Calculated properties

Cs2BiSb (cesium bismuth antimonide) (space group P212121) was studied in r2SCAN+rVV10, where its density equals 5.17 g/cm³, its energy above competing phases equals 2 meV/atom and its cohesive energy equals 2.30 eV/atom.

Within vdW-DF-cx, α-zirconium nitride chloride (space group Pmmn) is found to have a density of 3.87 g/cm³ and an energy above competing phases of 64 meV/atom.

Sr2TaTcO6 (space group Fm-3m) was studied in r²SCAN, where its density equals 7.14 g/cm³, its energy above competing phases equals 56 meV/atom, its cohesive energy equals 6.34 eV/atom and its states at Fermi level equals 0.14 per eV per atom.

Within r²SCAN, Sr2HfTiO6 (space group P21/c) is found to have a density of 6.46 g/cm³, an energy above competing phases of 12 meV/atom and a cohesive energy of 6.71 eV/atom.

W2Os5BeB2 (tungsten osmium beryllium boride) (space group P4/mbm) was studied in r²SCAN, where its density equals 18.60 g/cm³, its energy above competing phases equals 9 meV/atom, its cohesive energy equals 7.47 eV/atom and its states at Fermi level equals 0.43 per eV per atom.

Within r2SCAN+D4, Li2BiSeBr3 (space group P3m1) is found to have a density of 4.60 g/cm³ and an energy above competing phases of 27 meV/atom.

Within rev-vdW-DF2, thorium tritelluride (space group Cmcm) is found to have a density of 8.06 g/cm³ and a states at Fermi level of 0.352 per eV per atom. Measurements on ThTe3 (ZrSe3 type, monoclinic, P21/m) find a density of 7.44 g/cm³ (X-ray density, X-ray diffraction).

Within rev-vdW-DF2, SrNF (space group C2/m) is found to have a density of 4.25 g/cm³ and a states at Fermi level of 0.26 per eV per atom.

Ga2CrS4 (gallium chromium sulfide) (space group C2/m) was studied in r2SCAN+rVV10, where its density equals 3.77 g/cm³ and its cohesive energy equals 4.00 eV/atom. Experiment gives Ga2CrS4 (spinel, Fd-3m) a density of 4.31 g/cm³ (X-ray density).

ordered LiBa0.5Sr0.5N (space group P-3m1) was studied in r2SCAN+rVV10, where its density equals 4.76 g/cm³, its energy above competing phases equals 127 meV/atom and its cohesive energy equals 3.32 eV/atom.

Cs2Sn2S3 (cesium tin sulfide) (space group I213) was studied in r2SCAN+rVV10, where its density equals 3.61 g/cm³, its energy above competing phases equals 77 meV/atom and its cohesive energy equals 3.46 eV/atom.

Sr2Be5P7 (strontium beryllium phosphide) (space group P-4m2) was studied in r²SCAN, where its density equals 3.02 g/cm³, its energy above competing phases equals 196 meV/atom and its states at Fermi level equals 0.22 per eV per atom.

BiTaOF6 (space group Cmme) was studied in r²SCAN, where its density equals 6.21 g/cm³, its energy above competing phases equals 68 meV/atom and its cohesive energy equals 5.03 eV/atom.

ordered KIn0.5Al0.5Te2 (space group I-42m) was studied in r2SCAN+rVV10, where its density equals 4.61 g/cm³, its energy above competing phases equals 3 meV/atom and its cohesive energy equals 3.20 eV/atom.

Within r²SCAN, Ni3Pt3SnTe2 (space group I4mm) is found to have a density of 12.11 g/cm³, an energy above competing phases of 138 meV/atom, a cohesive energy of 4.49 eV/atom and a states at Fermi level of 0.34 per eV per atom.

Within LDA, AcTe3S (space group P4/nmm) is found to have a density of 7.23 g/cm³ and a states at Fermi level of 0.31 per eV per atom.

thallium tetrafluoroborate (space group I41/amd) was studied in r²SCAN, where its density equals 4.75 g/cm³, its energy above competing phases equals 39 meV/atom and its cohesive energy equals 4.76 eV/atom.

YSbSe (space group P4/nmm) was studied in rev-vdW-DF2, where its density equals 6.36 g/cm³, its energy above competing phases equals -26 meV/atom and its states at Fermi level equals 0.09 per eV per atom.

intermetallic SrGa2Al2 (space group I4/mmm) was studied in r2SCAN+rVV10, where its density equals 4.50 g/cm³, its energy above competing phases equals -34 meV/atom, its cohesive energy equals 3.54 eV/atom and its states at Fermi level equals 0.27 per eV per atom.

ordered TlI0.25Cl0.75 (space group Im-3m) was studied in r2SCAN+rVV10, where its density equals 7.28 g/cm³, its energy above competing phases equals 41 meV/atom and its cohesive energy equals 2.90 eV/atom.

Within r²SCAN, RuAsTe (space group P21/c) is found to have a density of 8.43 g/cm³ and a cohesive energy of 4.29 eV/atom. Measurements on it find a density of 8.58 g/cm³ (arsenopyrite type, 298 K, X-ray density).

Li5AlSe (lithium aluminum selenide) (space group P4/mmm) was studied in r²SCAN, where its density equals 1.89 g/cm³, its energy above competing phases equals 78 meV/atom, its cohesive energy equals 2.61 eV/atom and its states at Fermi level equals 0.11 per eV per atom.

Within r²SCAN, Hf4CN3 (space group Pm-3m) is found to have a density of 13.50 g/cm³, an energy above competing phases of 11 meV/atom, a cohesive energy of 7.66 eV/atom and a states at Fermi level of 0.26 per eV per atom.

Within PBEsol, Pt4SiH2 (space group Cmmm) is found to have a density of 16.54 g/cm³ and a states at Fermi level of 0.28 per eV per atom.